Within r2SCAN+rVV10, the band of the bend of GeH bonded to Ge and Si (the lower in wavenumber of 2 such; one mode per cell) at the reacting site after the step GeH3* → GeH* + H2(g) (at the two atoms of one dimer (Ge-GeH3 and Ge-H)) on otherwise H-covered Si(001)-2×1 (2.4 nm² cell) (remark: not checked against measurements; this method's intensities are noisy on Si and Ge, and weak ones by twofold or more; the product may have lower forms) is found to have an IR intensity per cell with the field normal to the surface of 0.1 km/mol.